DFT results

monoclinic GaAlB2O6 in C2/c, no. 15
functional: r2SCAN meta-GGA
net magnetic moment μ: 0.00 μB/atom

orthorhombic GeNb2O6 in Pbcn, no. 60
functional: HSE06 hybrid DFT
net magnetic moment μ: 0.00 μB/atom

tetragonal LaAlSiO in P4/nmm, no. 129
functional: HSE06 hybrid DFT
net magnetic moment μ: 0.00 μB/atom

Ca2Tm2Cu5O10 in P21/c
functional: r2SCAN+U
remark: 4f moments left out
net magnetic moment μ: 0.00 μB/atom

YCI in C2/m
functional: r2SCAN+D4
net magnetic moment μ: 0.00 μB/atom

monoclinic Zn3Te2S in P2_1, no. 4
functional: r2SCANh
net magnetic moment μ: 0.00 μB/atom

trigonal AlSiS3 in P-31m, no. 162
functional: r2SCAN+rVV10
net magnetic moment μ: 0.00 μB/atom

tetragonal Sr2LaNbN4 in P-42_1c, no. 114
functional: r2SCAN meta-GGA
net magnetic moment μ: 0.00 μB/atom

monoclinic NaInSb2 in P2_1, no. 4
functional: r2SCAN+rVV10
net magnetic moment μ: 0.00 μB/atom

Zn2Be7S8 in P-4m2
functional: r2SCAN meta-GGA
net magnetic moment μ: 0.00 μB/atom

CoRuSi2 in P21
functional: r2SCAN meta-GGA
remark: the magnetic order is undecided
net magnetic moment μ: 0.00 μB/atom

orthorhombic CdGeTe2 in Pnma, no. 62
functional: r2SCAN+rVV10
net magnetic moment μ: 0.00 μB/atom

trigonal BaCaSn2Te2O12 in P312, no. 149
functional: r2SCAN meta-GGA
net magnetic moment μ: 0.00 μB/atom

SrB2O3F2 in P31m
functional: r2SCAN meta-GGA
net magnetic moment μ: 0.00 μB/atom

rhombohedral MgAlSbTe in R3m, no. 160
functional: r2SCAN+rVV10
net magnetic moment μ: 0.00 μB/atom

trigonal PtGa2V2Te7 in P3m1, no. 156
functional: r2SCAN+D4
net magnetic moment μ: 0.00 μB/atom

hexagonal K3Ta3O6(BO3)2 in P-62m, no. 189
functional: r2SCAN meta-GGA
net magnetic moment μ: 0.00 μB/atom

monoclinic MnTiN2 in P2/c, no. 13
functional: r2SCAN meta-GGA
net magnetic moment μ: 0.00 μB/atom

Ca3Cu2Zn2P4 in P-3m1
functional: r2SCAN meta-GGA
net magnetic moment μ: 0.00 μB/atom

monoclinic InSe2 in C2/m, no. 12
functional: r2SCAN+rVV10
net magnetic moment μ: 0.00 μB/atom

tetragonal LiCuSb in P4/nmm, no. 129
functional: r2SCAN meta-GGA
net magnetic moment μ: 0.00 μB/atom

tetragonal NH4In8(PH4)I10 in P-4, no. 81
functional: r2SCAN+rVV10
net magnetic moment μ: 0.00 μB/atom

Mg2NiBeGe2 in P-4m2
functional: r2SCAN meta-GGA
net magnetic moment μ: 0.00 μB/atom

tetragonal Sc2V11Ni3 in P4/mmm, no. 123
functional: r2SCAN meta-GGA
net magnetic moment μ: 0.00 μB/atom